DFT results

| compound | symmetry | case | method | result |
|---|---|---|---|---|
| AlSbO<sub>4</sub> (aluminium antimonate) | Cmcm | - | hybrid DFT (HSE06) | ρ 5.069 g/cm3; mean NN distance 1.861 Å; length of lattice vector a 5.410 Å; unit-cell edge length b 8.645 Å; lattice parameter c 5.961 Å; ⟨d<sub>NN</sub>⟩ (Sb site, 4-fold coordination) 1.884 Å |
| SnAlRu<sub>3</sub>Y | P-6m2 | - | DFT (PBEsol) | ρ 8.345 g/cm3; mean NN distance 2.659 Å; length of lattice vector a 5.527 Å; lattice parameter c 4.045 Å; ⟨d<sub>NN</sub>⟩ (Sn site, 6-fold coordination) 2.616 Å |
| Pd7Ni | Fm-3m | spins alternating (111) planes | DFT (PBEsol) | ρ 11.82 g/cm3; mean NN distance 2.711 Å |
| Ru<sub>5</sub>HfSi<sub>4</sub> | P4/mmm | - | DFT (r2SCAN) | ρ 9.989 g/cm3; mean NN distance 2.532 Å; length of lattice vector a 2.951 Å; ⟨d<sub>NN</sub>⟩ (Hf site, 14-fold coordination) 2.902 Å |
| Ga<sub>3</sub>AgZr<sub>2</sub> | R-3m | - | DFT (r2SCAN) | ρ 7.911 g/cm3; mean NN distance 2.787 Å; length of lattice vector a 5.321 Å; ⟨d<sub>NN</sub>⟩ (Ag site, 6-fold coordination) 2.633 Å |
| In4Al2NAs5 | P3m1 | - | DFT (r2SCAN) | ρ 5.154 g/cm3; mean NN distance 2.409 Å; length of lattice vector a 4.087 Å; lattice parameter c 20.09 Å; ⟨d<sub>NN</sub>⟩ (N site, 4-fold coordination) 2.277 Å |
| Al<sub>4</sub>ScCa | Pmma | - | DFT (r2SCAN) | ρ 2.744 g/cm3; mean NN distance 2.842 Å; length of lattice vector a 5.444 Å; unit-cell edge length b 5.535 Å; lattice parameter c 7.751 Å; ⟨d<sub>NN</sub>⟩ (Ca site, 16-fold coordination) 3.281 Å |
| Ni<sub>2</sub>SrO<sub>6</sub> | P-31m | - | DFT (r2SCAN) | ρ 4.540 g/cm3; mean NN distance 1.906 Å; length of lattice vector a 4.803 Å; lattice parameter c 5.510 Å; ⟨d<sub>NN</sub>⟩ (Ni site, 6-fold coordination) 1.832 Å |